DFT results

GGA-PBEsol run on Sr2CaSnTe2Se2 (space group P2/m), +1.2% shear strain between [001] and [010] (remark: without LO-TO splitting) finished: top optical phonon = 213 cm-1